Simulation summary

With DFT-LDA, we obtain for ordered In0.5Al1.5O3 in R-3, #148 (R-3 order with 50% unlike pairs) (remark: doubtful: it includes the strain energy of another functional's geometry) an E − E(R3 order, 50% unlike pairs) of 29.50 meV atom⁻¹.
With revTPSS, we obtain for ordered Al0.5In1.5O3 in R32, #155 (R3 order with 38% unlike pairs) (remark: doubtful: it includes the strain energy of another functional's geometry) an E − E(R3 order, 50% unlike pairs) of 5.500 meV atom⁻¹.